{"formula": "MgPb4SnSe5S", "sg": "Pm, #6", "xc": "GLLB-SC", "electron effective mass m* [m_0]": 0.16}
{"formula": "Al2PAs", "sg": "Pmn2_1, #31", "case": "(100) slab, 3.9 Å film", "xc": "GGA-PBEsol", "⟨d_NN⟩ [angstrom]": 2.332, "film thickness (nucleus to nucleus) [angstrom]": 2.564, "minimum interatomic distance [angstrom]": 2.297}
{"formula": "ZrC", "case": "slab cut parallel to the (110) plane, about 8 Å thick", "xc": "GGA-PBEsol", "lattice parameter a [angstrom]": 3.301, "b-axis lattice constant [angstrom]": 4.669, "⟨d_NN⟩ [angstrom]": 2.254, "distance between the outermost atomic planes [angstrom]": 6.451}
{"formula": "Be2CdZnTe3Se", "sg": "Cm, #8", "case": "(010) slab, 8.2 Å film", "xc": "r²SCAN", "calculated lowest direct bandgap [eV]": 2.681}
{"formula": "YBi2SbS6", "sg": "Cm, #8", "case": "ultrathin sheet, 1 layer", "xc": "PBE+D3(BJ)", "calculated band gap [eV]": 1.13}
{"formula": "Hf4CN3", "sg": "Cmmm", "case": "Ti substituting for Hf (next to 2 C and 4 N), 1 in 16", "xc": "r²SCAN", "DOS within ~0.4 eV of E_F [states/eV per atom]": 0.255}
{"formula": "In3P2As", "sg": "P-3m1", "case": "neutral In vacancy (next to 3 As and 3 P), 24-atom cell", "xc": "GGA-PBEsol", "remark": "doubtful", "DOS within ~0.4 eV of E_F [states/eV per atom]": 0.549}
{"formula": "Pb5S4Se", "sg": "C2/m, #12", "xc": "r²SCAN", "remark": "doubtful", "electron effective mass m* [m_0]": 0.17}